Relaxed structures from a DFT study of an O vacancy near the interface of amorphous La2O3 on amorphous SiO2

They can include metastable forms and reference structures, such as a clean host or a free molecule. Learned potentials proposed many of the starting structures, and made any amorphous part.

A periodic cell (La72O247Si70, charge +2), relaxed in HSE06:
389
Lattice="11 11 0 -11 11 0 0 0 26.0342" pbc="T T T"
O 4.567 5.761 0.036
Si 1.344 3.899 0.055
La 4.989 10.425 0.104
Si 1.228 14.775 0.063
La -6.355 10.353 0.179
O -5.31 8.026 0.271
O 0.928 8.148 0.329
O 5.669 8.114 0.287
O 0.97 19.098 0.288
O -3.801 10.719 0.438
La 1.422 11.816 0.453
La -9.751 11.909 0.509
O 7.393 10.844 0.657
La -2.456 14.031 0.705
La -2.337 3.027 0.796
O 0.042 3.294 0.792
O 0.001 14.003 0.793
O 2.654 3.331 0.896
O 9.947 11.433 0.896
O 2.61 14.292 0.856
La -0.782 17.474 0.88
La -0.666 6.408 0.987
O 3.099 10.513 1.092
O -8.2 10.38 1.185
La 2.806 6.997 1.438
La 2.688 17.838 1.408
O -4.865 14.23 1.519
O 6.071 14.291 1.537
O -2.295 15.905 2.143
O -2.214 4.961 2.246
La -3.857 8.937 2.512
La 7.231 8.906 2.531
O -5.738 10.518 2.452
O 5.412 10.486 2.498
O -2.392 12.681 2.517
O -1.511 19.185 2.55
O 0.904 6.09 2.642
O -1.543 8.327 2.558
O 0.772 17.024 2.602
La -4.534 5.286 2.824
O 1.16 11.663 2.798
O 8.595 13.069 2.852
La -4.571 16.201 2.905
O 4.092 16.626 2.905
O 4.071 5.666 2.954
O -9.742 12.01 2.972
La -1 10.871 3.326
La 2.656 3.797 3.402
O 2.78 8.284 3.393
La 10.027 11.061 3.35
La -4.659 12.434 3.448
La 6.356 12.475 3.433
La 2.771 14.711 3.38
O 2.68 19.154 3.388
La 3.139 10.608 3.485
La -8.097 10.485 3.551
O 4.04 12.999 3.929
O -4.65 7.445 4.035
O 6.383 7.392 4.074
O -6.765 13.405 4.088
La -1.299 14.849 4.126
La 0.176 18.517 4.205
La -1.461 3.851 4.307
La 0.092 7.483 4.3
O -3.206 10.219 4.334
O 7.923 10.198 4.364
O -4.03 4.072 4.587
O -3.897 14.862 4.556
O 0.512 20.818 4.755
O 1.01 14.505 4.872
O 0.931 3.607 4.976
La -7.006 7.048 4.952
La 3.964 7.101 4.978
O 0.111 9.714 5.017
O -1.018 12.602 4.957
O -0.991 1.597 5.114
O 3.54 4.885 5.65
O 3.592 15.802 5.572
O -0.945 16.645 5.571
O -1.057 5.792 5.657
O 6.347 12.453 5.734
O -4.772 12.302 5.79
La 1.114 1.487 5.927
La 1.076 12.408 5.915
O 2.848 10.687 5.99
O -8.03 10.78 5.992
O 1.747 7.308 6.076
La 7.307 8.544 6.108
La -3.667 8.559 6.114
O 1.802 18.271 6.07
La -5.69 14.408 6.158
La 5.407 14.504 6.266
La -2.6 12.015 6.497
La 8.406 11.998 6.622
La 1.422 5.092 6.826
O -5.824 8.198 6.827
La 1.422 16.039 6.755
O 5.143 8.203 6.862
La 1.366 20.375 7.025
La 1.271 9.352 7.105
O -2.331 3.135 7.6
O 10.562 10.909 7.599
O -2.316 14.053 7.611
O -3.668 10.31 7.664
O 7.288 10.26 7.677
La -6.166 10.614 7.659
O -0.444 11.163 7.684
La -2.212 16.538 7.705
O -2.222 18.844 7.727
O 1.377 2.772 7.834
La -2.227 5.641 7.807
O -2.212 7.936 7.81
La 4.783 10.524 7.752
O 1.432 13.744 7.764
O -4.725 15.954 8.04
O -4.738 4.978 8.062
O 5.014 13.046 8.3
O -6.044 13.059 8.274
O -0.105 16.211 8.57
O -0.109 5.301 8.652
O 2.734 9.942 8.695
O -8.221 9.963 8.659
O 2.891 16.387 8.816
O 2.888 5.415 8.863
La -6.21 6.822 9.069
La 4.826 6.78 9.055
La 9.299 9.672 9.132
La -1.726 9.822 9.17
La -0.506 2.972 9.337
La -0.484 13.835 9.251
La -4.028 13.988 9.275
La 6.979 13.999 9.323
La 3.129 13.936 9.392
La -7.879 13.96 9.418
O -5.852 9.153 9.822
O 5.124 9.153 9.793
O 8.84 12.402 9.998
O -2.155 12.35 10.052
O -2.435 15.518 10.112
O -2.427 4.538 10.174
La 1.154 17.086 10.413
O -0.009 19.441 10.442
La 1.186 6.141 10.484
O 0.095 8.561 10.49
O 1.139 14.686 10.737
O 1.152 3.727 10.79
La 2.85 9.84 10.916
La -8.053 9.879 10.877
O 2.625 12.233 10.93
O -8.343 12.257 10.958
O -4.878 6.577 11.104
O 6.133 6.596 11.083
O 3.199 7.291 11.133
O 3.191 18.265 11.079
O -2.518 9.814 11.402
O 8.484 9.826 11.373
O -6.842 14.838 11.533
O 4.164 14.799 11.517
O -4.494 13.434 11.571
O 6.508 13.392 11.6
La -4.617 8.847 11.688
La 6.362 8.871 11.658
La -2.966 16.362 12.099
La -2.989 5.366 12.172
La -2.515 12.147 12.232
La 8.519 12.136 12.193
O 4.85 10.549 12.442
O -6.081 10.588 12.417
Si -5.623 14.208 12.417
Si 5.366 14.171 12.427
La 2.003 2.627 12.62
La -0.727 8.762 12.639
La 1.981 13.604 12.585
O -0.331 17.257 12.631
La -0.727 19.738 12.608
O -0.314 6.29 12.667
La 4.256 6.125 12.793
La 4.241 17.104 12.76
O 0.013 1.491 12.97
O -9.433 9.692 13.007
O 0.012 12.454 12.993
O 1.544 9.68 13.078
O -2.171 3.371 13.227
O 1.972 5.096 13.223
O -2.148 14.374 13.197
O -4.992 15.481 13.176
O 5.982 15.453 13.184
O 1.957 16.066 13.188
O -2.818 18.617 13.3
O -2.814 7.613 13.372
O -6.388 13.122 13.405
O 4.589 13.09 13.409
Si -6.235 11.514 13.704
Si 4.729 11.483 13.728
O 5.689 7.734 13.847
Si 0.579 16.624 13.816
Si 0.587 5.64 13.852
O -5.311 7.699 13.873
O 9.524 10.694 13.946
O -1.507 10.693 13.989
Si -0.393 0.793 14.387
Si -8.941 10.194 14.447
O -7.653 11.197 14.428
Si -0.409 11.783 14.417
Si 7.142 7.761 14.545
Si 2.035 10.193 14.514
O 3.318 11.198 14.479
O -0.227 4.469 14.643
Si -3.873 7.758 14.604
O -4.884 11.383 14.629
O -0.235 15.477 14.644
Si -1.537 3.489 14.696
O 6.073 11.337 14.655
Si -1.539 14.489 14.676
O 0.951 17.825 14.902
O 0.946 6.818 14.965
O -10.112 11.105 15.144
O 0.855 11.096 15.202
O -1.055 2.033 15.259
O -8.489 8.892 15.315
O -1.069 13.04 15.262
O 3.534 6.375 15.439
O 2.49 8.899 15.392
O -3.674 9.167 15.402
O 7.377 9.152 15.354
O 3.533 17.359 15.394
O -2.72 15.089 15.632
O -3.561 17.583 15.619
O -2.69 4.124 15.669
O -3.573 6.604 15.71
Si 2.233 18.364 15.718
Si 2.226 7.365 15.779
Si 6.717 10.506 15.9
Si -4.304 10.551 15.905
O -5.34 15.78 16.166
O 5.671 15.77 16.178
Si -3.738 16.147 16.304
Si -3.732 5.146 16.367
Si 4.251 5.422 16.601
Si 4.255 16.424 16.572
O 7.829 11.386 16.684
O -3.217 11.407 16.754
O 5.505 10.173 16.917
O -5.58 10.283 16.867
O 3.134 15.311 16.932
O 3.14 4.296 16.953
O 2.099 18.344 17.332
O 2.104 7.327 17.394
O 0.993 2.88 17.733
O 1.017 13.85 17.72
O 4.494 17.424 17.821
O 4.495 6.393 17.872
O -3.338 16.195 17.882
O -3.368 5.153 17.963
Si 8.313 12.142 18.021
O -1.079 1.325 18.126
Si -2.719 12.168 18.085
O -1.109 12.333 18.149
Si 2.406 3.521 18.168
O -3.408 13.623 18.245
O 7.602 13.587 18.161
Si 2.413 14.535 18.154
Si 3.356 7.41 18.435
Si -5.811 9.889 18.403
Si 3.347 18.435 18.374
O -7.074 8.915 18.508
Si 5.217 9.854 18.463
O 3.942 8.888 18.566
O -7.574 13.349 18.601
O 3.461 13.399 18.608
Si -0.213 13.553 18.734
Si -0.218 2.542 18.76
O -1.174 14.857 18.837
Si -2.788 15.009 18.828
O -1.208 3.821 18.916
Si -2.828 3.928 18.877
O -4.445 9.168 18.957
O 6.539 9.151 19.123
O 4.858 11.227 19.24
O -6.139 11.209 19.282
O 7.874 11.349 19.346
O 2.003 4.514 19.392
O -3.15 11.361 19.424
O 1.984 15.543 19.36
Si -7.217 12.299 19.769
Si 3.798 12.314 19.75
O 2.893 17.944 19.817
O 2.891 6.909 19.873
Si -3.354 9.858 19.928
Si 7.62 9.939 20.043
O -1.881 9.187 20.077
O 0.405 2.177 20.223
O 2.448 11.557 20.215
O 0.384 13.196 20.209
O 9.062 9.236 20.289
O -8.546 11.533 20.275
O -3.263 15.261 20.347
O -3.342 4.021 20.409
Si 2.534 16.538 20.507
Si 2.506 5.507 20.557
Si 1.131 12.018 21.038
O -6.573 13.166 20.976
O 4.417 13.155 20.99
O 0.387 8.193 21.127
O 0.081 10.797 21.083
Si -9.863 12.019 21.097
O 3.857 15.812 21.068
O 3.807 4.795 21.175
Si -0.677 9.393 21.158
O 0.372 19.248 21.197
O 0.068 21.831 21.216
O -4.076 9.831 21.389
O 6.856 10.206 21.437
Si -0.714 20.434 21.351
O 1.464 5.92 21.743
O 1.545 16.975 21.723
Si 4.4 14.521 21.845
Si -6.55 14.506 21.867
Si -3.477 15.03 21.91
Si -3.55 3.764 21.98
Si 1.336 7.476 22.235
O -8.075 8.171 22.206
O -5.049 14.891 22.247
Si 1.403 18.53 22.218
O 2.855 8.071 22.265
O 5.878 14.855 22.348
O -9.299 12.543 22.53
O 1.65 12.501 22.496
O 7.972 13.307 22.498
O -2.801 13.642 22.463
O -1.434 9.371 22.592
O -2.843 4.92 22.843
Si -4.687 10.272 22.767
O -2.905 16.261 22.758
O -1.4 20.412 22.804
Si 6.321 10.068 22.917
O 4.77 9.655 23.102
O -6.165 9.773 23.112
O -4.611 11.825 23.117
O 3.5 14.311 23.176
O -7.34 14.219 23.256
Si -7.083 8.445 23.426
Si 3.863 8.357 23.473
O 0.748 7.807 23.715
O 7.199 8.981 23.726
O 6.392 11.492 23.686
Si -3.491 12.869 23.7
Si 2.449 13.176 23.744
O 0.908 18.796 23.725
O -6.015 7.297 23.78
Si -2.115 8.706 23.83
Si -8.484 13.151 23.796
O -2.32 7.169 23.866
O 4.874 7.173 23.864
O -3.637 9.6 23.931
Si 7.529 12.651 23.923
Si -2.215 19.735 23.99
O -1.914 18.177 24.175
Si -2.805 5.648 24.276
Si -2.685 16.747 24.282
O -2.391 11.899 24.497
O 1.336 13.956 24.636
O 1.441 3.016 24.663
O 8.788 11.925 24.663
O -7.918 8.743 24.797
O 2.999 8.68 24.817
O -10.051 10.335 24.815
O 0.891 10.315 24.814
O 3.346 12.331 24.791
O -4.131 13.784 24.815
O -7.652 12.267 24.869
O 6.932 13.727 24.931
O -4.262 5.839 24.988
Si 1.311 8.8 24.956
O -4.099 17.038 25.043
Si 1.358 19.825 24.953
Si -2.878 10.546 25.241
O -1.813 15.854 25.246
Si -5.556 6.797 25.283
Si 5.519 6.834 25.339
O -1.74 9.376 25.274
O -1.834 5.038 25.352
O 9.158 9.373 25.419
La 4.802 14.484 25.74
La -6.216 14.482 25.8
Si 8.816 10.874 25.948
O 4.365 16.773 25.888
O 1.372 5.474 25.953
O 1.173 16.352 25.999

A periodic cell (La72O247Si70, charge +1, net moment 1 μB), relaxed in HSE06:
389
Lattice="11 11 0 -11 11 0 0 0 26.0342" pbc="T T T"
Si 1.412 3.872 0.03
Si 1.347 15.019 0.031
O 4.613 16.75 0.09
O -5.249 8.118 0.198
La 4.851 10.465 0.224
O 0.953 8.15 0.261
O 5.684 8.03 0.363
O 0.984 19.262 0.398
La -9.674 11.896 0.479
O 7.411 10.733 0.699
O -0.853 11.424 0.715
La -2.296 2.959 0.812
O 2.783 3.343 0.787
O 9.967 11.377 0.834
La 1.573 12.138 0.752
La -2.233 14.042 0.753
O 2.672 14.454 0.849
O 0.157 3.297 0.871
La -0.642 6.293 0.899
O 0.109 14.39 0.863
La -0.677 17.522 0.938
O 2.899 10.371 1.187
O -7.851 10.686 1.229
La 2.827 6.903 1.406
O -4.802 14.315 1.448
La 2.862 18.043 1.415
O 6.271 14.396 1.562
O -4.817 10.785 1.702
O -2.154 4.924 2.232
O -2.18 15.961 2.253
O -1.42 8.147 2.444
La -3.618 8.899 2.375
O -1.525 19.187 2.516
O 0.967 6.022 2.57
La 7.211 8.933 2.574
O 5.322 10.421 2.592
La -4.537 16.314 2.747
O 0.95 17.224 2.651
La -4.495 5.357 2.811
O -2.352 13.005 2.771
O 4.091 5.603 2.926
O -9.832 12.003 2.869
O 8.541 12.99 2.88
O 1.42 12.103 3.049
O 4.124 16.719 2.971
La 2.661 3.707 3.338
O -7.919 8.399 3.298
La -0.92 11.055 3.263
La 10.013 11.053 3.293
La -4.63 12.559 3.31
La 6.219 12.564 3.263
O 2.747 8.154 3.402
La 2.691 14.909 3.394
La 3.053 10.432 3.566
La -8.158 10.662 3.619
O -6.949 13.053 3.925
O -4.574 7.571 3.968
O 6.349 7.397 4.083
O 4.189 13.459 4.141
La 0.227 7.506 4.155
La 0.026 18.529 4.248
La -1.461 3.851 4.286
O -2.969 10.19 4.268
La -1.469 14.883 4.264
O 8.03 10.046 4.492
O -4.071 14.993 4.467
O -3.958 4.249 4.648
O 0.511 9.813 4.678
O 0.58 20.83 4.682
O 0.948 3.579 4.927
La -6.975 7.136 4.945
O 0.925 14.701 4.916
La 4.009 6.987 4.976
O -0.902 12.594 5.013
O -0.96 1.579 5.07
O 3.54 4.77 5.596
O -0.953 5.773 5.631
O -4.624 12.404 5.641
O 6.38 12.468 5.581
O 3.535 15.922 5.642
O -1.144 16.833 5.622
La 1.219 12.546 5.771
La 1.09 1.495 5.96
O 1.795 7.296 6.045
La -3.642 8.571 6.028
O 2.981 10.761 6.004
O 1.76 18.316 5.977
O -8.047 10.791 6.098
La 5.337 14.466 6.113
La 7.325 8.469 6.158
La -5.65 14.404 6.158
La 8.361 11.945 6.473
La -2.541 11.975 6.487
La 1.372 5.097 6.762
O -5.784 8.21 6.82
La 1.439 16.132 6.79
O 5.142 8.131 6.89
La 1.315 9.401 6.985
La 1.346 20.369 7.013
O -2.293 14.085 7.541
O -2.325 3.073 7.567
O -3.685 10.304 7.619
O -0.479 10.896 7.582
O 10.594 10.953 7.594
La -2.251 5.585 7.715
O 7.265 10.268 7.653
La 4.79 10.505 7.748
O 1.368 2.791 7.82
O -2.28 7.87 7.764
La -6.172 10.499 7.761
O 1.422 13.768 7.75
La -2.239 16.595 7.794
O -2.239 18.885 7.89
O -4.744 15.907 8.024
O -4.751 4.961 8.11
O 4.985 13.008 8.231
O -6.017 13.019 8.251
O -0.14 5.281 8.607
O -0.109 16.271 8.619
O -8.207 9.667 8.675
O 2.725 9.837 8.666
O 2.875 5.413 8.832
O 2.884 16.422 8.847
La -6.172 6.8 9.057
La 4.785 6.781 9.052
La -1.755 9.713 9.134
La 9.302 9.779 9.168
La -4.015 13.933 9.237
La -0.476 13.909 9.242
La 6.962 13.966 9.23
La -0.526 2.938 9.299
La -7.877 13.966 9.364
La 3.144 13.95 9.352
O -5.795 9.136 9.804
O 5.111 9.143 9.822
O 8.877 12.326 10.014
O -2.119 12.353 9.983
O -2.429 4.479 10.136
O -2.442 15.478 10.127
La 1.142 6.13 10.43
O 0.009 8.476 10.49
La 1.183 17.108 10.453
O 0.091 19.567 10.521
O 1.144 3.717 10.749
O 1.151 14.699 10.729
La -8.193 9.796 10.898
La 2.863 9.823 10.887
O -8.403 12.211 10.854
O 2.634 12.227 10.874
O -4.881 6.576 11.116
O 6.118 6.564 11.09
O 3.179 7.263 11.127
O 3.194 18.274 11.148
O -2.546 9.816 11.401
O 8.459 9.803 11.406
O -4.502 13.369 11.539
O 6.495 13.388 11.538
O -6.849 14.784 11.494
O 4.15 14.799 11.497
La -4.654 8.85 11.707
La 6.354 8.832 11.681
La -2.995 5.34 12.111
La -2.998 16.337 12.113
La -2.473 12.142 12.174
La 8.497 12.136 12.194
O -6.219 10.505 12.436
O 4.838 10.521 12.435
Si -5.636 14.146 12.38
Si 5.363 14.161 12.383
La 1.988 2.583 12.55
O -0.316 6.253 12.631
La -0.757 8.733 12.631
La 1.999 13.593 12.552
O -0.317 17.264 12.639
La -0.745 19.744 12.648
La 4.234 6.073 12.771
La 4.247 17.086 12.794
O 0.011 1.472 12.992
O 1.523 9.69 13.037
O 0.014 12.482 12.987
O -9.472 9.682 13.074
O -5.014 15.419 13.148
O -2.189 3.362 13.223
O 1.955 5.03 13.232
O -2.188 14.367 13.226
O 5.986 15.427 13.16
O 1.955 16.05 13.212
O -2.824 7.569 13.36
O -6.418 13.064 13.36
O 4.588 13.076 13.364
O -2.823 18.571 13.352
Si -6.302 11.461 13.706
Si 4.715 11.474 13.705
Si 0.572 5.612 13.829
Si 0.576 16.619 13.832
O -5.323 7.671 13.893
O 5.681 7.663 13.868
O -1.509 10.707 13.951
O 9.488 10.704 13.966
Si -0.419 0.793 14.411
O 3.294 11.209 14.445
Si -0.416 11.793 14.401
Si -8.982 10.19 14.511
Si 2.018 10.192 14.474
O -7.705 11.206 14.482
Si -3.874 7.723 14.597
Si 7.124 7.729 14.585
O -4.943 11.312 14.61
O 6.052 11.336 14.637
O -0.256 15.48 14.649
Si -1.568 3.492 14.697
O -0.276 4.492 14.657
Si -1.558 14.491 14.697
O 0.94 6.819 14.912
O 0.943 17.812 14.931
O -10.165 11.09 15.199
O 0.841 11.086 15.181
O -1.072 2.045 15.266
O 2.491 8.894 15.337
O -1.073 13.039 15.264
O 3.522 6.363 15.399
O -8.521 8.891 15.381
O -3.655 9.14 15.371
O 7.329 9.147 15.359
O 3.514 17.353 15.444
O -2.734 4.097 15.672
O -3.579 6.585 15.718
Si 2.219 7.361 15.729
O -2.711 15.11 15.679
O -3.571 17.596 15.712
Si 2.212 18.355 15.766
Si -4.324 10.502 15.88
Si 6.706 10.525 15.89
O -5.344 15.774 16.16
O 5.643 15.771 16.207
Si -3.754 5.133 16.378
Si -3.748 16.142 16.367
Si 4.249 5.433 16.574
O 7.837 11.42 16.625
Si 4.232 16.422 16.626
O -3.227 11.394 16.671
O 3.139 4.317 16.949
O -5.562 10.198 16.877
O 5.512 10.245 16.942
O 3.117 15.311 17.007
O 2.092 7.333 17.345
O 2.075 18.323 17.382
O 1.005 2.898 17.72
O 4.499 6.434 17.819
O 0.948 13.92 17.757
O 4.475 17.42 17.875
O -3.378 5.151 17.969
Si -2.735 12.149 18.004
Si 8.321 12.152 17.976
O -3.41 16.15 17.967
O -1.073 1.34 18.08
O -1.128 12.341 18.086
Si 2.419 3.531 18.163
O -3.456 13.587 18.167
O 7.603 13.589 18.171
Si 2.366 14.539 18.214
Si 3.347 7.437 18.38
Si -5.826 9.864 18.425
Si 3.32 18.423 18.431
O -7.105 8.908 18.548
O 3.909 8.922 18.506
Si 5.191 9.883 18.472
O 3.362 13.348 18.642
O -7.557 13.364 18.588
Si -0.216 2.55 18.73
Si -0.275 13.545 18.754
O -1.202 3.83 18.888
Si -2.822 3.932 18.881
O -1.269 14.815 18.938
Si -2.888 14.926 18.89
O -4.485 9.148 19.035
O 6.493 9.152 19.142
O -6.146 11.226 19.237
O 4.809 11.226 19.287
O -3.146 11.344 19.333
O 7.888 11.316 19.27
O 2.033 4.51 19.404
O 1.973 15.521 19.45
O 2.897 6.932 19.82
Si -7.208 12.31 19.757
Si 3.748 12.307 19.81
O 2.863 17.928 19.873
Si -3.422 9.918 19.985
Si 7.617 9.937 20.015
O 0.391 2.166 20.191
O -1.981 9.214 20.24
O -8.542 11.545 20.246
O 0.321 13.131 20.211
O 9.045 9.204 20.255
O 2.419 11.547 20.338
O -3.309 4.04 20.418
O -3.419 15.017 20.417
Si 2.572 5.528 20.528
Si 2.508 16.532 20.59
O -6.574 13.183 20.972
O 4.409 13.185 20.997
O 3.921 4.849 21.097
O 0.297 8.175 21.136
Si -9.875 12.002 21.055
Si 1.069 12.01 21.11
O 0.073 21.795 21.134
O 0.039 10.774 21.238
O 3.832 15.826 21.174
Si -0.762 9.381 21.305
O 0.306 19.208 21.264
Si -0.747 20.429 21.335
O -4.211 10.141 21.373
O 6.905 10.282 21.413
O 1.539 5.941 21.721
O 1.487 16.951 21.787
Si -6.574 14.53 21.859
Si 4.425 14.522 21.896
Si -3.502 3.82 21.999
Si -3.535 14.739 21.998
Si 1.341 7.498 22.174
O 2.822 8.181 22.162
Si 1.325 18.499 22.302
O 2.845 19.125 22.285
O -2.992 13.261 22.431
O -5.101 14.797 22.434
O 5.918 14.862 22.352
O -9.348 12.524 22.495
O 8.054 13.381 22.534
O 1.546 12.584 22.551
O -2.81 5.028 22.813
O -1.447 9.31 22.767
O -2.788 15.882 22.836
O -1.463 20.502 22.771
O 4.737 9.775 22.93
Si -4.628 9.931 22.881
Si 6.294 10.181 22.868
O -6.197 9.647 23.16
O 3.567 14.246 23.242
O -7.508 14.334 23.164
Si 3.765 8.576 23.393
Si -7.134 8.341 23.495
O -3.84 8.681 23.53
O 6.338 11.616 23.607
O 0.804 7.812 23.673
O 7.124 9.094 23.728
O -4.283 11.262 23.731
Si -8.523 13.166 23.735
Si 2.397 13.223 23.788
O -2.074 18.166 23.831
O 0.826 18.79 23.811
O -6.174 7.112 23.858
Si -2.283 8.591 23.927
Si 8.707 8.745 23.905
Si -3.211 12.505 23.858
Si 7.554 12.67 23.918
O 4.656 7.377 23.97
O -1.897 7.071 24.204
Si -2.744 16.737 24.211
Si -2.671 5.622 24.31
O -1.77 11.892 24.348
O 2.833 9.126 24.622
O 8.737 11.816 24.639
O 1.355 14.135 24.647
O 1.385 2.935 24.669
O -7.57 12.315 24.724
O 0.434 10.286 24.786
O -9.994 10.367 24.776
O 3.16 12.27 24.832
O -4.253 17.035 24.752
O -7.947 8.697 24.869
Si 1.226 8.824 24.9
O -4.114 5.955 24.974
O -3.843 13.466 24.959
O 7.013 13.744 24.955
Si 1.344 19.848 24.99
O -1.799 4.797 25.332
Si -5.466 6.793 25.319
Si 5.457 6.857 25.307
O -2.018 9.44 25.297
Si -1.058 10.769 25.309
O 9.144 9.268 25.37
O -1.921 16.067 25.384
La -6.057 14.448 25.665
La 4.896 14.392 25.82
O 1.414 5.447 25.874
Si 8.808 10.778 25.935
O 1.353 16.59 25.931
O 4.57 5.706 26.009
La -6.181 10.456 25.968
